Simulation summary

r2SCAN predicts that a sheet of Mo4SSeTe6 (+1.5% biaxial strain in its plane) (remark: doubtful) has a work function of 4.93 eV.

PBE predicts that a sheet of TaSnSe4 (+1% biaxial strain in its plane) has a work function of 5.37 eV.

PBE gives a 2D form of CoNbS4 (+1% uniaxial strain along a shortest lattice vector) a work function of 5.18 eV.

PBEsol predicts that a 2D form of NbO2 (niobium dioxide) (-1.6% uniaxial strain along a shortest lattice vector) (remark: doubtful: the cells may differ in a second way, such as a distortion that only some of them made, so their differences needn't come from the stated change) has a work function of 7.01 eV.

PBE gives a 2D form of Re2VS4Se2 (remark: doubtful) a work function of 3.97 eV.

r2SCAN predicts that a 2D form of ZrSeTe (+2% uniaxial strain in its plane, at right angles to a shortest lattice vector) has a work function of 4.94 eV.

LDA gives a 2D form of GeSb2S4 (remark: doubtful) a work function of 6.19 eV.

PBE predicts that a 2D form of HfTaS2Te2 has a work function of 4.69 eV.

HSE03 predicts that a 2D form of FeI2 (iron(II) iodide) (remark: doubtful: this k-mesh is coarse for a metal) has a work function of 5.19 eV.

PBE predicts that a 2D form of HfZrSe2Te2 (remark: doubtful) has a work function of 4.78 eV.

PBE gives a 2D form of AlGa2Sb3Te9 (remark: doubtful) a work function of 5.01 eV.

revPBE gives a 2D form of Pt3Te2 (-1% biaxial strain in its plane) a work function of 3.73 eV.

r2SCAN predicts that a 2D form of MoVS4 has a work function of 5.54 eV.

HSE06 predicts that a 2D form of C (carbon) (remark: doubtful) has a work function of 4.28 eV.

PW91 gives a 2D form of MoReTe4 a work function of 4.44 eV.

LDA gives a 2D form of CoO2 (cobalt dioxide) (+3.2% uniaxial strain in its plane, at right angles to a shortest lattice vector) a work function of 7.93 eV.